DFT results

Compound  Symmetry  Case  Functional  Remark  Longitudinal spring constant between hydrogen and its nearest gallium atom among the neighbors of its relaxed and initial positions [eV/Å²]  H–Ga bond-stretching force constant (2nd to 4th closest Ga atoms among the neighbours of H and of its original site) [eV/Å²]
zinc-blende GaAs  F-43m  H on As's site, charge +2, H relaxed off the site  r2SCAN  rough, as an atom is too loosely held to be harmonic  9.1  -0.4